r²SCAN run on MnTa₇Ti₄ [P4₂/mmc] finished: maximum atomic magnetic moment μ_max = 3.65 μ_B, spontaneous magnetization = 0.06 T, absolute value of the spin polarization at EF = 5 %, magnetic energy difference ΔE = E_other − EFM (lowest-energy other order) = 13 meV per magnetic atom
r²SCAN run on N₈Ta₅Ti₅ [P6₃/mmc] finished: theoretical density = 10.63 g/cm³, ΔE vs. competing phases = 43 meV/atom, cohesive energy per atom = 7.17 eV per atom, DOS at the Fermi level = 0.46 per eV per atom
r²SCAN run on Eu3Dy2Si3 [Cmm2] finished: formation energy from the elements = -0.65 eV per atom
r²SCAN+rVV10 run on CrInS₅Zn₂ [P3m1] finished: mean atomic volume = 19.8 Å3/atom
HSE06 run on B₂F₃O₃Sb [C2] finished: calculated Eg^dir = 6.53 eV
r²SCAN+DMFT at 600 K, paramagnetic run on AgAl₂O₄ [Pnnm], double counting: following, bands: r2scan, kelvin: 600 finished: PM-phase electronic gap within DMFT = 2.0 eV, maximum persistent local moment μ_loc (one Cartesian component, paramagnetic DMFT) = 0.72 μ_B, largest unscreened (instantaneous) local moment along one axis within DMFT = 0.87 μ_B
HSE06 run on CuTeCl [Ibca] finished: calculated energy band gap = 1.19 eV; vs experiment: CuTeCl (I41/amd): optical gap = 1.4 eV (single crystal, 298 K, spectral reflectance)
r²SCAN run on AgLaO₄Ru [Pmc2₁] finished: theoretical density = 6.69 g/cm³, ΔE vs. competing phases = 96 meV/atom, cohesive energy per atom = 5.35 eV per atom
r²SCAN+rVV10 run on Cu₂Se₅Ta₂ [R-3m] finished: theoretical density = 8.42 g/cm³, ΔE vs. competing phases = 200 meV/atom, cohesive energy per atom = 4.79 eV per atom, DOS at the Fermi level = 0.55 per eV per atom
r²SCAN run on C₂Nb₇ [C2/m] finished: magnetic moment = 0.00 Bohr magnetons per atom
r²SCAN+rVV10 run on FSb₂W [P-3] finished: mean atomic volume = 22.2 Å3/atom
r²SCAN run on AlF₈Sb [C2/m] finished: elastic shear modulus = 26 GPa, modulus of elasticity = 64 GPa
r²SCAN run on Ba₂Sc₂Te₅ [Cmc2₁] finished: mean atomic volume = 36.1 Å3/atom
r²SCAN run on AlFeO₃ [R3c] finished: incompressibility = 232 GPa
HSE06 run on LiNaS [P4/nmm] finished: calculated energy band gap = 4.28 eV
r²SCAN+U run on BiCrO₃ [Ima2] finished: formation energy from the elements = -1.85 eV per atom